{"formula": "P6_3mc AlN with a substitutional Ge_Al concentration of 6.7×10²⁰ cm⁻³ (1.39% of Al sites)", "case": "without spin-orbit coupling, periodic arrangement of neutral dopant atoms, undoped bulk r2SCAN cell dimensions", "xc": "TASK on r²SCAN geometries", "remark": "not checked against measurements; one dopant per cell can't show mixed charge states", "free carriers per dopant in the host bands": 0.00}
{"formula": "reaction WOF4* → WF4* + O* on Si-terminated tetragonal WSi2(112) precovered with 3.2 N(CH3)2 per nm²", "case": "1.24 nm² surface supercell", "xc": "optB88-vdW//rev-vdW-DF2", "remark": "the same calculation in rev-vdW-DF2 missed its lab check on clean surfaces' barriers; the barrier may be too high, as the path starts above the reactants' lowest state; the surface itself rearranges; a lower path, on which other bonds change too, may exist; any barrier to entering the layer is left out; only an estimate, as no saddle converged; further bonds break past the saddle", "TS energy vs. gas-phase reactant [eV]": -0.08}
{"formula": "(2×1)-reconstructed Ge(100) surface with each dimer atom capped by one H", "case": "N atom (in F2N; bonded to 2 F, and to Ge of the surface) of reacted NF3 (split into F2N (on Ge) and F (on Ge)), adsorption density 0.78 nm⁻²", "xc": "r²SCAN+rVV10", "remark": "other products may be lower", "d(N–F) [angstrom]": 1.43, "nitrogen–germanium bond distance to the surface [angstrom]": 1.98, "height above the topmost non-hydrogen atom of the adsorbate-free surface [angstrom]": 2.0}
{"formula": "Al7BN8", "sg": "Cm, #8", "case": "cobalt interstitial defect, atomically ordered alloy", "xc": "r²SCAN with HSE06 band edges", "remark": "a lower state may be missing", "zero-phonon line for hole capture in charge state 0 [eV]": 2.59, "E_rel (h⁺ capture at q = 0) [eV]": 0.80, "⟨ħω⟩ (h⁺ capture, initial q = 0) [meV]": 100, "lower-bound Huang-Rhys factor for capture of a hole by the defect with charge 0": 8.0, "classical hole capture barrier from the configuration coordinate diagram (initial charge 0) [eV]": 1.00, "luminescence band width at 300 K for capture of a hole by the defect with charge 0 [eV]": 0.68}
{"formula": "alpha-alumina", "sg": "R-3c, #167", "case": "tantalum substitutional on aluminum, Q = 0, S = 1, ~C3", "xc": "DD-PBE0 on HSE06 geometries", "total spin population on the Al atoms [electrons]": 0.07, "total spin population on the O atoms [electrons]": 0.51, "total spin population on the Ta atoms [electrons]": 1.42}
{"formula": "interstitial O near the interface of SiO2 on the polar faces of GaN", "case": "5.1 Å into the GaN from interface 2, the N face, (000-1), of GaN against SiO2, bonded to 4 Ga at charge +2, bonded to 3 Ga at charge -2", "xc": "TASK", "remark": "one site in one model; the same calculation in HSE06 missed its lab check", "ε(0/-2) − E_VBM, GaN [eV]": 2.27}
{"formula": "interstitial hydrogen near the interface between SiO2 and Si(111)", "case": "amorphous SiO2 layer, 0.1 Å away from interface 1, bonded to 2 silicon atom(s) when the charge is +1 and 1 when it is -1", "xc": "TASK", "remark": "one site in one model; the same calculation in HSE06 missed its lab check", "energy of the +1/-1 charge transition level above the valence-band maximum of silicon [eV]": 0.46}
{"formula": "amorphous phase of In-Ga-Zn-O with 2:1:3 cation stoichiometry", "case": "Zn atom (neighbours O at 1.96, 1.98, 2.14 and 2.37 Å; H at 1.61 Å; nearest metal Ga at 2.65 Å; 1.61 Å from the defect) at an O vacancy holding one H (charge -1; as H on metal; the missing O was bonded to 2 In, 1 Ga and 1 Zn; nearest metals In at 1.8 Å, In at 2.2 Å, Ga at 2.4 Å, Zn at 2.8 Å and Zn at 3.4 Å)", "xc": "r²SCAN ΔSCF", "remark": "not checked against measurements; a learned potential made the glass; it may ionize in a larger cell; metals trap two of the electrons, and in HSE06 such forms are almost never as stable as charge +1; includes a lasting rearrangement of the glass; without the cell's charged background, about 0.2 eV higher per unit of positive charge", "Zn 2p BE shift vs. mean Zn BE of the defect-free film [eV]": 0.11}
{"formula": "amorphous ternary oxide containing indium and gallium in a mole ratio of 2 to 1", "case": "In atom (neighbours O at 2.10, 2.11, 2.17, 2.27 and 2.35 Å; H at 1.89 Å; nearest metal Ga at 3.16 Å; 1.89 Å from the defect) at an O vacancy holding one H (charge +1; as H on metal; the missing O was bonded to 3 In and 1 Ga; nearest metals In at 2.2 Å, In at 2.2 Å, In at 2.2 Å, Ga at 2.3 Å and Ga at 4.0 Å)", "xc": "DFT (r2SCAN)", "remark": "not checked against measurements; a learned potential made the glass; without the cell's charged background, about 0.2 eV higher per unit of positive charge; with the core hole its sign may differ", "initial-state In 1s core-level binding energy shift relative to the In average in the defect-free film [eV]": 0.18, "initial-state ΔBE(In 1s) vs. the same atom without the defect [eV]": 0.38}
{"formula": "amorphous Hf2Si2O5N2", "case": "one H2O molecule, at one cell's lowest site, centred 2.21 Å from the nearest atom of the undisturbed glass, closest contact H to O 1.48 Å, at rest", "xc": "r²SCAN+rVV10", "remark": "a learned potential made the glass; for the intact gas, which may also react with the glass", "largest harmonic wavenumber of the guest species with the host immobilized [1/cm]": 3030, "2nd highest harmonic eigenfrequency of the guest with the glass immobilised [1/cm]": 2850, "3rd highest harmonic normal-mode frequency of the gas species with the glass network fixed [1/cm]": 1590, "4th highest harmonic vibrational wavenumber of the guest in the rigid glass [1/cm]": 1000, "5th highest harmonic vibrational wavenumber of the guest in the rigid glass [1/cm]": 820, "6th highest harmonic vibrational wavenumber of the guest in the rigid glass [1/cm]": 680}
{"formula": "α-cristobalite SiO2(101) with 4.9 single silanols per nm²", "case": "reaction O-Fe(iPr-amd)* + H2 → O-FeH* + HiPr-amd (co-reactant's ligand exchange; following O-H* + Fe(iPr-amd)2 → O-Fe(iPr-amd)* + HiPr-amd; the grafted Fe is bonded to one O and one OH of the surface; iPr-amd = N,N'-diisopropylacetamidinato), 1.63 nm² cell", "xc": "r²SCAN+rVV10", "remark": "this method missed its lab check on barriers; a lower path may exist", "activation energy with respect to the adsorbed reactant [eV]": 0.67, "transition-state energy relative to the separated reactants [eV]": 0.59, "reverse barrier from the adsorbed products [eV]": 0.86, "energetic span δE, max(E_j − E_i) with state j after state i, desorption included [eV]": 1.69}
{"formula": "a single Sb adatom at an A step (with a square microfacet) of Ru(0001)", "xc": "transition-state theory on r²SCAN+rVV10 with PBEsol's prefactor", "remark": "this method missed its lab check on barriers; the slab's magnetism may be an artefact", "adatom jump rate per path on the terrace at 25 °C [s⁻¹]": 5.9e+08, "adatom jump rate per path on the terrace at 100 °C [s⁻¹]": 3e+09, "adatom jump rate per path on the terrace at 250 °C [s⁻¹]": 1.9e+10, "adatom jump rate per path on the terrace at 400 °C [s⁻¹]": 5.3e+10}
{"formula": "bare tetragonal SrTiO3(001), TiO2-ended", "case": "ordered monolayer of the carboxylic acid C7H6O2 (R-COOH → RCOO* + H*, R = phenyl, H* on a surface anion)", "xc": "rev-vdW-DF2", "remark": "this kind of calculation missed its lab check", "coverage Γ of lowest E per molecule (tested at 2.2, 3.3 and 4.95) [molecules/nm²]": 3.30}
{"formula": "Si2H6* dissociation to SiH3SiH2* + H* on the Ru/Si termination of CsCl-type RuSi(110), Cl-precovered at 7.2 nm⁻²", "case": "0.97 nm² surface supercell", "xc": "harmonic transition-state theory on r²SCAN+rVV10//rev-vdW-DF2", "remark": "the same calculation in rev-vdW-DF2 missed its lab check on clean surfaces' barriers; the surface itself rearranges; the layer rearranges into a higher form than its reference, and a lower one may exist; any barrier to entering the layer is left out", "base-10 logarithm of the reaction probability per incident gas molecule at 300 °C, if not blocked by the layer": 0.0}
{"formula": "gaseous MgPh2", "case": "name: diphenylmagnesium", "xc": "binary-encounter-Bethe (BEB) theory on Hartree-Fock orbitals with an ωB97M-V threshold", "remark": "not checked against measurements", "total EI cross section (10 eV) [Å²]": 1.20, "total EI cross section (12 eV) [Å²]": 3.26, "total EI cross section (15 eV) [Å²]": 6.60, "total EI cross section (20 eV) [Å²]": 12.6, "total EI cross section (30 eV) [Å²]": 21.1, "total EI cross section (50 eV) [Å²]": 27.9}
{"formula": "Sc-Al compound Sc2Al", "sg": "P63/mmc, #194", "case": "Sc lattice sites left vacant at random, c = 5.9/100 per lattice site, or 9% relative to Sc sites only", "xc": "DFT (PBEsol)", "remark": "many defects may have changed form on relaxing", "minimum Al–Al nearest-neighbor distance [angstrom]": 2.72, "shortest Al–Sc distance [angstrom]": 2.69, "minimum Sc–Sc nearest-neighbor distance [angstrom]": 2.86}